Simulation summary

gas-phase reaction MnBr2 → MnBr + Br
functional: PBE0-D3(BJ)
length of the Mn-Br bond to the dissociating ligand before dissociation: 2.317 Å
total bond order to the leaving ligand (Wiberg-Mayer analysis): 0.63
relaxed stretching force constant of the bond being broken: 193 N/m
net Bader charge on the leaving group in the reactant: -0.63 e
vertical electronic dissociation energy (unrelaxed fragments): 396 kJ/mol

gas-phase reaction MnBr(CO)5 → Mn(CO)5 + Br
functional: PBE0-D3(BJ)
length of the Mn-Br bond to the dissociating ligand before dissociation: 2.494 Å
total bond order to the leaving ligand (Wiberg-Mayer analysis): 0.41
relaxed stretching force constant of the bond being broken: 143 N/m
net Bader charge on the leaving group in the reactant: -0.50 e
vertical electronic dissociation energy (unrelaxed fragments): 281 kJ/mol